Computed values

compound  symmetry  case  method  bandwidth (BW) as a photodiode [GHz]  QE (λ = 850 nm) [%]  bandwidth-efficiency product [GHz]  saturation photocurrent density [A/cm²]
ZnAs2  P21/c, monoclinic  wavelength: 850, thickness: 600, diameter: 5, bias: 1.2, gap: G0W0, bands: hse06  a photodiode's simulation (drift-diffusion, with G0W0's gap, HSE06's carriers and r²SCAN's spectrum)  66.39  85  56.54  25386.6
SiAs3  R-3m  wavelength: 850, thickness: 600, diameter: 5, bias: 1.2, gap: HSE06, bands: hse06  a photodiode's simulation (drift-diffusion, with HSE06's gap and carriers and r²SCAN's spectrum)  23.24  9  2.05  4470.1